Simulation summary

At the PBEsol level, tetragonal Ag2LaNdO4 (No. 119) shows a maximum spin magnetic moment on a single atom of 2.740 μB. At the vdW-DF-C09 level, monoclinic MnBiTe3 (No. 12) shows a maximum spin magnetic moment on a single atom of 2.972 μB. At the PBE+U level, hexagonal Mg4FeAlO7 (No. 194) shows a maximum spin magnetic moment on a single atom of 4.330 μB. According to PBE+U, Li2Ti3VO8 (P63mc) has a maximum spin magnetic moment on a single atom of 2.500 μB. At the HSE06 level, monoclinic Cd4Mn2Se3Te3 (No. 6) (-3.6% isotropic strain within the (001) plane) shows a maximum spin magnetic moment on a single atom of 4.492 μB. At the PBEsol level, trigonal Li2MnN2 (No. 164) ([1-100] axis strained by +1.5%, remaining dimensions unchanged) shows a maximum spin magnetic moment on a single atom of 2.507 μB, a strain energy per atom of 1.922 meV per atom and a uniaxial stress (+ tensile, − compressive) of 4.949 GPa. At the LDA level, orthorhombic InNiBr3 (No. 62) shows a maximum spin magnetic moment on a single atom of 1.246 μB. According to r²SCAN, orthorhombic Ba4Co6MoO16 (No. 42) has a maximum spin magnetic moment on a single atom of 2.860 μB. At the HSE06 level, orthorhombic CrVSe4 (No. 74) (pressure: 2 GPa) shows a maximum spin magnetic moment on a single atom of 2.888 μB. At the r²SCAN level, GdAuIn (P-62m) shows a maximum spin magnetic moment on a single atom of 6.839 μB. At the PBE level, YV2Fe4Si6 (Cmcm) shows a maximum spin magnetic moment on a single atom of 1.600 μB. At the PBE level, rhombohedral NiCu3TlAs10 (No. 160) shows a maximum spin magnetic moment on a single atom of 0.000 μB. At the PBEsol level, orthorhombic CoNiF4 (No. 65) (strained +3.6% in shear between [001] and [010]) shows a maximum spin magnetic moment on a single atom of 2.544 μB. According to r²SCAN, tetragonal Ba2RuTaO6 (No. 123) has a maximum spin magnetic moment on a single atom of 0.816 μB. According to PBE+U, triclinic Na3V2NiO6 (No. 2) has a maximum spin magnetic moment on a single atom of 1.770 μB. According to PBE+U, monoclinic ZrV3O8 (No. 12) (uniaxial strain ∥ [010]: -3%) has a maximum spin magnetic moment on a single atom of 1.033 μB. At the PBE+U level, hexagonal CsGe3VO9 (No. 188) shows a maximum spin magnetic moment on a single atom of 0.000 μB. At the PBE+U level, RbFePO4 (P21) shows a maximum spin magnetic moment on a single atom of 3.730 μB. At the PBEsol level, Li2GdIn (Fm-3m) shows a maximum spin magnetic moment on a single atom of 7.003 μB. At the HSE06 level, a nanosheet of CoNiBr4 shows a maximum spin magnetic moment on a single atom of 2.611 μB. According to r²SCAN, rhombohedral K4CrPtF12 (No. 166) (under biaxial strain of +1.5% in the (0001) plane, other dimensions fixed) has a maximum spin magnetic moment on a single atom of 1.651 μB, a strain energy per atom of 1.068 meV per atom and a ⟨σ∥⟩ (tension positive) of 0.701 GPa. At the PBE+U level, monoclinic Rb2Ni2Ta4O13 (No. 12) shows a maximum spin magnetic moment on a single atom of 1.800 μB. According to r²SCAN, tetragonal Ir2CrO6 (No. 136) has a maximum spin magnetic moment on a single atom of 2.680 μB. At the r²SCAN level, monoclinic MnSbSe2I (No. 12) (ferromagnetic) shows a maximum spin magnetic moment on a single atom of 4.450 μB.